Calculated properties

| compound | space group | system | method | energy given off on taking up H2O [eV per molecule] | mass that the first step takes up as H2O [%] |
|---|---|---|---|---|---|
| SrMn4(PO4)6 | R-3 | species: H2O | r2SCAN+U | 0.95 | 4.1 |